Mn5Sn(PO4)6 (P1)
functional: r2SCAN+U
second-order elastic constant C44: 45.2 GPa
second-order elastic constant C55: 56.1 GPa
second-order elastic constant C66: 47.5 GPa
second-order elastic constant C14: 10.1 GPa
second-order elastic constant C15: 1.6 GPa
second-order elastic constant C16: -2.5 GPa

GaFe₂La (Pmma)
functional: DFT (r2SCAN)
second-order elastic constant C44: 42.4 GPa
second-order elastic constant C55: 21.6 GPa
second-order elastic constant C66: 64.0 GPa

Pd₄TiZrHfAs₄ (Pm)
functional: DFT (r2SCAN)
second-order elastic constant C11: 171 GPa
second-order elastic constant C12: 105 GPa
second-order elastic constant C13: 95.4 GPa
second-order elastic constant C22: 197 GPa
second-order elastic constant C23: 117 GPa
second-order elastic constant C33: 247 GPa

Pd₂RuY₄ (R3̄m)
functional: DFT (r2SCAN)
second-order elastic constant C11: 125 GPa
second-order elastic constant C12: 54.4 GPa
second-order elastic constant C13: 61.3 GPa
second-order elastic constant C33: 105 GPa
second-order elastic constant C44: 46.6 GPa
second-order elastic constant C14: 16.9 GPa

C26H28N6 (P-1)
functional: r2SCAN+rVV10
second-order elastic constant C44: 13.6 GPa
second-order elastic constant C55: 2.4 GPa
second-order elastic constant C66: 1.9 GPa
second-order elastic constant C14: 0.2 GPa
second-order elastic constant C15: 0.1 GPa
second-order elastic constant C16: 0.8 GPa

MgCo5(P2O7)4 (P-1)
functional: r2SCAN+U
second-order elastic constant C11: 62.8 GPa
second-order elastic constant C12: 33.8 GPa
second-order elastic constant C13: 32.1 GPa
second-order elastic constant C22: 96.3 GPa
second-order elastic constant C23: 33.2 GPa
second-order elastic constant C33: 101 GPa

Pt₂Ca₃Ba₂ (C2/m)
functional: DFT (r2SCAN)
second-order elastic constant C44: 15.8 GPa
second-order elastic constant C55: 9.4 GPa
second-order elastic constant C66: 18.1 GPa
second-order elastic constant C15: 4.1 GPa
second-order elastic constant C25: -0.7 GPa
second-order elastic constant C35: 9.2 GPa

CrBa₃Sb₂O₉ (P3̄m1)
functional: r2SCAN+U
second-order elastic constant C11: 280 GPa
second-order elastic constant C12: 87.0 GPa
second-order elastic constant C13: 84.0 GPa
second-order elastic constant C33: 286 GPa
second-order elastic constant C44: 94.3 GPa
second-order elastic constant C14: 4.3 GPa

Ag2BiS3 (P-1)
functional: DFT (r2SCAN)
second-order elastic constant C44: 16.9 GPa
second-order elastic constant C55: 17.2 GPa
second-order elastic constant C66: 18.8 GPa
second-order elastic constant C14: 1.4 GPa
second-order elastic constant C15: 4.2 GPa
second-order elastic constant C16: 11.3 GPa

SnF₂ (Cc)
functional: r2SCAN+rVV10
remark: elastically unstable
second-order elastic constant C44: 6.0 GPa
second-order elastic constant C55: 8.6 GPa
second-order elastic constant C66: 3.9 GPa
second-order elastic constant C15: 1.4 GPa
second-order elastic constant C25: 0.9 GPa
second-order elastic constant C35: 5.0 GPa

PtZr₂Mg (P4mm)
functional: DFT (r2SCAN)
second-order elastic constant C11: 165 GPa
second-order elastic constant C12: 74.7 GPa
second-order elastic constant C13: 78.0 GPa
second-order elastic constant C33: 107 GPa
second-order elastic constant C44: 66.3 GPa
second-order elastic constant C66: 55.5 GPa

Au₆MgCa₂ (P3̄m1)
functional: DFT (r2SCAN)
second-order elastic constant C11: 94.9 GPa
second-order elastic constant C12: 72.7 GPa
second-order elastic constant C13: 80.0 GPa
second-order elastic constant C33: 107 GPa
second-order elastic constant C44: 14.6 GPa
second-order elastic constant C14: 3.8 GPa

Mn₂SrSi₂ (I4/mmm)
functional: DFT (r2SCAN)
second-order elastic constant C11: 149 GPa
second-order elastic constant C12: 10.9 GPa
second-order elastic constant C13: 36.2 GPa
second-order elastic constant C33: 143 GPa
second-order elastic constant C44: 66.8 GPa
second-order elastic constant C66: 51.5 GPa

C₁₂H₁₆B₂CaO₆ (P1̄)
functional: r2SCAN+rVV10
second-order elastic constant C24: 0.6 GPa
second-order elastic constant C25: 0.8 GPa
second-order elastic constant C26: -1.0 GPa
second-order elastic constant C34: 3.6 GPa
second-order elastic constant C35: -1.4 GPa
second-order elastic constant C36: 0.0 GPa

Cu₃LaCa (Cmcm)
functional: DFT (r2SCAN)
second-order elastic constant C11: 69.6 GPa
second-order elastic constant C12: 37.6 GPa
second-order elastic constant C13: 40.5 GPa
second-order elastic constant C22: 66.3 GPa
second-order elastic constant C23: 49.4 GPa
second-order elastic constant C33: 80.3 GPa

V₅Sb₄ (I4/m)
functional: DFT (r2SCAN)
second-order elastic constant C11: 101 GPa
second-order elastic constant C12: 56.1 GPa
second-order elastic constant C13: 36.3 GPa
second-order elastic constant C33: 112 GPa
second-order elastic constant C44: 46.3 GPa
second-order elastic constant C66: 48.0 GPa